First-principles data

Calculations on Mg1 Sn1 Te2 in P3m1 with r2SCAN+rVV10 yield an occupied Te 5p band centre relative to the VBM of -2.43 eV. Calculations on C$_{17}$H$_{17}$NO$_3$ in P2$_1$/m with HSE06 hybrid DFT yield a calculated energy gap of 2.90 eV. With r2SCAN+rVV10, we obtain for AuGe3Te4 in Imm2 a mean Bader basin volume V$_{Bader}$ of Au of 23.7 Å^3, a mean Bader basin volume V$_{Bader}$ of Ge of 19.5 Å^3 and a mean Bader basin volume V$_{Bader}$ of Te of 29.8 Å^3. With r2SCAN+SOC, we obtain for Ge1 Te4 Tl2 Zn1 in I$\bar{4}$2m a valence-band spin splitting of 0.00 meV and a conduction-band spin splitting of 4 meV. Calculations on Sc1 Zn4 Zr1 in F$\bar{4}$3m with r2SCAN meta-GGA yield a site-projected magnetic moment of Sc of 0.53 μB and a site-projected magnetic moment of Zr of 0.66 μB. With r2SCAN meta-GGA, we obtain for CaMgCuGa in C2/m a second-order elastic constant C$_{11}$ of 71.5 GPa, a second-order elastic constant C$_{12}$ of 30.5 GPa, a second-order elastic constant C$_{13}$ of 47.8 GPa, a second-order elastic constant C$_{22}$ of 98.2 GPa, a second-order elastic constant C$_{23}$ of 23.0 GPa and a second-order elastic constant C$_{33}$ of 72.6 GPa. Calculations on Hf5 N2 Zr2 in C2/m with r2SCAN meta-GGA yield an average volume per atom of 18.2 Å^3/atom. Calculations on Cl12 Mg5 Zn1 in C2/m with r2SCAN+rVV10 shifted to the HSE06 gap yield a refractive index n (λ → ∞) of 1.73, an electronic contribution to the dielectric constant of 2.99, a refractive index at 589 nm of 1.75, a Δn (long-wavelength limit) of 0.027, a double refraction for 589 nm light of 0.029 and an Abbe number of 52.